{"formula": "amorphous InGaZnO4 with 6.9 OH per nm²", "case": "band of the Ga-O stretch of O bonded to Ga and Si (mixed with the antisymmetric Si-O stretch of O bonded to Ga and Si; the higher in wavenumber of 2 such; one mode per cell) at the reacting site after the step O-H* + O-SiMe2(NMe2)* → (O)2SiMe2* + HNMe2 (earlier: SiMe2(NMe2)2 binds at O-H and loses NMe2 as HNMe2), 1.2 nm² cell", "xc": "DFT (PBEsol)", "remark": "not checked against measurements; one small patch, and a learned potential made the glass; the product may have lower forms", "infrared intensity per cell for polarization perpendicular to the surface [km/mol]": 3.4}